{"formula": "bare Ni(111)", "case": "ordered monolayer of the carboxylic acid C11H5F17O2 (R-COOH → RCOO* + ½ H2, R = 1H,1H,2H,2H-perfluorodecyl), 2.75 molecules per nm², 1 per cell", "xc": "BEEF-vdW on rev-vdW-DF2 geometries", "remark": "not checked against measurements", "reaction energy per molecule (from the uncoated surface and the gas, negative if favourable) [eV]": -1.37, "work function of the uncoated surface [eV]": 5.28}